{"compound": "CaAgBi", "space_group": "P63mc", "system": "(10-10) surface, 12.5 Å film", "method": "LDA", "ionization potential [eV]": 4.39}
{"compound": "Sc₆TeO₁₂", "space_group": "R3̄", "system": "(101̄1) facet, 11.8 Å film", "method": "r2SCAN+D3(BJ)-ATM", "ionization potential [eV]": 6.43}
{"compound": "ScAgF₄", "space_group": "P2₁/c", "system": "(010) facet, 5.2 Å film", "method": "HSE06", "ionization potential [eV]": 7.97}
{"compound": "ordered PbSe₀.₇₅Te₀.₂₅", "space_group": "Imm2", "system": "(100) facet, 6.2 Å film", "method": "PBEsol", "ionization potential [eV]": 4.38}
{"compound": "ordered Cd₀.₈Hg₀.₂S₀.₈Se₀.₂", "space_group": "Imm2", "system": "(010) facet, 6.3 Å film", "method": "PBEsol", "ionization potential [eV]": 5.56}
{"compound": "TlCrO₂Cl₂", "space_group": "Pmm2", "system": "2D sheet, 2 layers", "method": "r2SCAN+rVV10", "remark": "doubtful", "ionization potential [eV]": 6.87}
{"compound": "Tl₂PtCl₆", "space_group": "Fm3̄m", "system": "(111) facet, 16.8 Å film", "method": "r2SCAN", "ionization potential [eV]": 7.05}
{"compound": "AgIn₂PSe₂", "space_group": "I4̄m2", "system": "(100) facet, 8.4 Å film", "method": "r2SCAN", "ionization potential [eV]": 4.64}
{"compound": "RbNa₂SbO₄", "space_group": "I4̄2m", "system": "(100) facet, 11.9 Å film", "method": "MS-PBEl", "ionization potential [eV]": 6.19}
{"compound": "ordered Sr₀.₅Ca₀.₅I₂", "space_group": "P2/m", "system": "2D sheet, 2 layers", "method": "rVV10", "ionization potential [eV]": 6.71}
{"compound": "LiAuS2", "space_group": "C2/m", "system": "(100) surface, 13.4 Å film", "method": "BLYP", "ionization potential [eV]": 5.72}
{"compound": "Sb₆SeTe₈", "space_group": "C2/m", "system": "2D sheet, 2 layers", "method": "r2SCAN+D3(BJ)", "ionization potential [eV]": 4.89}
{"compound": "ordered Hf₀.₂₅Zr₀.₇₅S₂", "space_group": "R3̄m", "system": "2D sheet, 3 layers", "method": "LDA", "ionization potential [eV]": 6.31}
{"compound": "ScAgTe₂", "space_group": "P4̄2₁m", "system": "(001) facet, 4.6 Å film", "method": "LDA", "ionization potential [eV]": 5.85}
{"compound": "ordered Cd₀.₇₅Hg₀.₂₅Se", "space_group": "Pmc2₁", "system": "(110) facet, 11.3 Å film", "method": "PBEsol", "ionization potential [eV]": 5.64}
{"compound": "δ-GaSe", "system": "2D sheet, 2 layers", "lab value": "GaSe (phase not stated): ionisation energy = 5.4 eV", "method": "r2SCAN+D3(BJ)", "ionization potential [eV]": 5.71}
{"compound": "BeAg₂SnS₄", "space_group": "I4̄2m", "system": "(100) facet, 5.2 Å film", "method": "r2SCAN", "ionization potential [eV]": 5.63}
{"compound": "CaHfO3", "space_group": "R-3", "system": "(11-20) surface, 11.0 Å film", "method": "PBEsol", "ionization potential [eV]": 6.15}
{"compound": "BiSF", "space_group": "P6₃mc", "system": "(112̄0) facet, 6.0 Å film", "method": "r2SCAN+rVV10", "ionization potential [eV]": 5.79}
{"compound": "K₂MgGeSe₄", "system": "slab model of the (100) surface, about 12 Å thick (on the ordered crystal's own axes), with Te for the outermost Se", "method": "r2SCAN", "ionization potential [eV]": 5.94}
{"compound": "TlCrOsO6", "space_group": "P312", "system": "(11-20) surface, 10.2 Å film", "method": "r2SCAN", "ionization potential [eV]": 6.09}
{"compound": "Rb2NbO3F", "system": "(100) film, about 10 Å thick, with K for the outermost Rb", "method": "HSEsol", "ionization potential [eV]": 5.08}
{"compound": "Sn₂PtSe₆", "space_group": "P3̄1m", "system": "2D sheet, 1 layer", "method": "rVV10", "ionization potential [eV]": 6.14}
{"compound": "Co₂V₂O₇", "space_group": "C2/m", "system": "(010) facet, 8.5 Å film", "method": "r2SCAN", "remark": "doubtful: the cell isn't fully relaxed", "ionization potential [eV]": 6.00}